Computed values

Crystal; Theory; Result
Ti₆O(10-10)/ZnWO₄(010); r2SCAN+rVV10; "closest atomic contact across the interface 1.91 Å; dipole-induced potential shift at the interface -0.938 eV"
Fm-3m TiC(100) on Fm-3m Be2C(111); r2SCAN+rVV10; "closest atomic contact across the interface 1.94 Å; dipole-induced potential shift at the interface 1.05 eV"
Hf(0001)/CdP₂(100); r2SCAN+rVV10; "closest atomic contact across the interface 2.50 Å; dipole-induced potential shift at the interface 0.754 eV"
HfSi₂(010)/Lu₂WO₆(001), fit 3; r2SCAN+rVV10; "closest atomic contact across the interface 1.69 Å; dipole-induced potential shift at the interface 0.511 eV"
Pd(100)/CaZrO₃(010); r2SCAN+rVV10; "closest atomic contact across the interface 2.10 Å; dipole-induced potential shift at the interface 0.825 eV"
Nb₂GaC(0001)/BaAu₂P₄(001); r2SCAN+rVV10; closest atomic contact across the interface 2.48 Å
ScAl₃(100)/Mg₂SiO₄(101); r2SCAN+rVV10; "closest atomic contact across the interface 2.13 Å; dipole-induced potential shift at the interface 2.04 eV"
AlB₂(10-12)/Sr₃P₄(100), fit 3; r2SCAN+rVV10; closest atomic contact across the interface 1.98 Å
Pb(111)/hexagonal MoS₂(0001); r2SCAN+rVV10; "closest atomic contact across the interface 3.25 Å; dipole-induced potential shift at the interface -0.768 eV"
P-31m Ta2N(11-2-1) on F-43m InP(110); r2SCAN+rVV10; "closest atomic contact across the interface 2.52 Å; dipole-induced potential shift at the interface -0.211 eV"
Li(110)/B(10-11); r2SCAN+rVV10; closest atomic contact across the interface 2.09 Å
Ta₂Ni(110)/Ba₂TiSi₂O₈(100); r2SCAN+rVV10; "closest atomic contact across the interface 2.12 Å; dipole-induced potential shift at the interface 1.17 eV"
MgB₂(0001)/cubic ZrO₂(111); r2SCAN+rVV10; "closest atomic contact across the interface 1.53 Å; dipole-induced potential shift at the interface 1.53 eV"
Au(100)/PbClF(001); r2SCAN+rVV10; "closest atomic contact across the interface 2.80 Å; dipole-induced potential shift at the interface 0.321 eV"
Ti₃Ge(100)/trigonal SiO₂(10-10); r2SCAN+rVV10; closest atomic contact across the interface 2.04 Å
PtCoO₂(0001)/Ge₂Sb₂Te₅(0001); r2SCAN+rVV10; "closest atomic contact across the interface 2.52 Å; dipole-induced potential shift at the interface 0.887 eV"
ScB₂(0001)/SrTa₄O₁₁(10-12); r2SCAN+rVV10; closest atomic contact across the interface 2.08 Å
Mg(10-11)/MgSiAs₂(100), fit 3; r2SCAN+rVV10; "closest atomic contact across the interface 2.57 Å; dipole-induced potential shift at the interface -0.429 eV"
Al(100)/ZnAs₂(100); r2SCAN+rVV10; "closest atomic contact across the interface 2.56 Å; dipole-induced potential shift at the interface 0.0352 eV"
Nb₃Ge(100)/HfSi₂(010); r2SCAN+rVV10; closest atomic contact across the interface 2.59 Å
Ti₂GaN(0001)/GdGaO₃(110); r2SCAN+rVV10; "closest atomic contact across the interface 2.02 Å; dipole-induced potential shift at the interface 0.782 eV"
ZrGe₂(010)/tetragonal ZrO₂(101), fit 3; r2SCAN+rVV10; "closest atomic contact across the interface 1.98 Å; dipole-induced potential shift at the interface 0.0487 eV"
Si(111)/InSe(0001) (P6₃/mmc); r2SCAN+rVV10; closest atomic contact across the interface 2.34 Å
PdSb₂(100)/NaInSe₂(10-14); r2SCAN+rVV10; "closest atomic contact across the interface 2.70 Å; dipole-induced potential shift at the interface 0.446 eV"
Ca₄Bi₂O(001)/SiO₂(001) (I-42d); r2SCAN+rVV10; "closest atomic contact across the interface 2.13 Å; dipole-induced potential shift at the interface -2.41 eV"
Mo₂GaC(0001)/Cs₂S(100); r2SCAN+rVV10; "closest atomic contact across the interface 3.31 Å; dipole-induced potential shift at the interface 2.35 eV"
WC(10-10)/AlGaAs₂(001) [zincblende (100)]; r2SCAN+rVV10; "closest atomic contact across the interface 1.97 Å; dipole-induced potential shift at the interface 1.34 eV"
Fm-3m Al(100) on P4/nmm BiOF(001); r2SCAN+rVV10; "closest atomic contact across the interface 1.83 Å; dipole-induced potential shift at the interface 0.923 eV"
Ru(0001)/CdTe(110); r2SCAN+rVV10; "closest atomic contact across the interface 2.67 Å; dipole-induced potential shift at the interface 1.21 eV"
YCu₅(0001)/RbCaF₃(110); r2SCAN+rVV10; "closest atomic contact across the interface 2.13 Å; dipole-induced potential shift at the interface 0.929 eV"
Cu₂SnTe₃(010)/Cu₂CdGeTe₄(103), fit 2; r2SCAN+rVV10; "closest atomic contact across the interface 2.54 Å; dipole-induced potential shift at the interface -0.216 eV"
TiB(101)/AgScSe₂(10-12); r2SCAN+rVV10; "closest atomic contact across the interface 2.54 Å; dipole-induced potential shift at the interface -0.356 eV"